DFT results

- ScTi2Fe3 (P4/mmm): EV93 average DOS within approximately ±0.4 eV of the Fermi level 0.883 states/eV per atom